cesium rubidium gold germanide (Cs5RbAu2Ge8) (#6) by r²SCAN (remark: doubtful: it includes the strain energy of another functional's geometry) → enthalpy of formation -0.34 eV per atom
silver tantalate (AgTaO3) (#167), (11-20) surface plane, 5.5 Å film by r²SCAN → EA 3.12 eV
OsO3 (Pm-3m), N substituting for O, 1 in 24 by LDA (remark: doubtful: it includes the strain energy of another functional's geometry) → ΔE_sub 2.33 eV
(110) WSiO4 surface (#109), 8.7 Å film by r²SCAN → EA 4.26 eV